Calculated properties

Al4S2Se3Te (space group Pm) / rev-vdW-DF2 / strong-absorption onset (α = 10 μm⁻¹): 2.559 eV / reflectance R at λ = 589 nm: 28.86 % / RI at 589 nm: 3.296 / extinction coefficient at 589 nm: 0.282 / RI at 193 nm: 2.082 / extinction coefficient at 193 nm: 2.456
MnFeAu4Pd3 (space group P1) / PBEsol / volume per atom: 15.3 Å3/atom
O8 Si1 Y4 (space group C2/m) / mBJ / calculated energy band gap: 5.21 eV
Os1 Ru1 Zr8 (space group P-1), uniaxially strained by +1.6% along [001], zero transverse strain / HSE06 / electronic density of states near the Fermi level (within about 0.2 eV): 0.911 states/eV per atom / E_strained − E_unstrained: 4.069 meV/atom / uniaxial stress (tension positive): 3.597 GPa
Ca2 O4 W1 (space group I4/mmm) / r2SCAN / heat of formation: -2.66 eV atom⁻¹
Au6 Ge1 O8 S1 (space group I4_1/amd) / MACE-MPA-0 (machine-learned potential) (remark: without LO-TO splitting) / highest phonon wavenumber at q = 0 (without LO–TO splitting): 879 1/cm
Cl8 Hf1 Sn2 (space group C2/m) / vdW-DF2 / calculated energy band gap: 2.92 eV
Cr1 Mo1 Ni2 Ti4 (space group P4/mmm) / PBEsol / volume per atom: 13.7 Å3/atom
F8 I1 O2 Sb1 (space group P2_1/c) / DD-PBE0 / calculated energy band gap: 7.56 eV
Co5 Sb5 V4 (space group I-4), under biaxial strain of +2% in the (100) plane / PBEsol / volume per atom: 16.8 Å3/atom
Sc5 Si1 Te4 (space group I4/m), under biaxial strain of +1.5% in the (001) plane / HSE06 / electronic density of states near the Fermi level (within about 0.2 eV): 0.507 states/eV per atom / E_strained − E_unstrained: 4.510 meV/atom / mean in-plane normal stress in the tension-positive convention: 1.924 GPa
Cu1 Ga2 Sb1 Se2 (space group I-4m2) / HSE12s / calculated energy band gap: 0.42 eV